Zn4Pd5Ta (space group P4/mmm)
functional: r2SCAN
c33: 202.3 GPa
c44: 94.37 GPa
ν (Hill average): 0.327
polycrystalline longitudinal sound velocity: 4.803 km/s
vt (polycrystal): 2.436 km/s
ΘD (elastic): 334.5 K

BiNiAu6 (space group P4/mmm), on the lattice of Pd6NiBi
functional: PBEsol
c33: 325.1 GPa
c44: 57.13 GPa
ν (Hill average): 0.444
polycrystalline longitudinal sound velocity: 4.215 km/s
vt (polycrystal): 1.343 km/s
ΘD (elastic): 183.7 K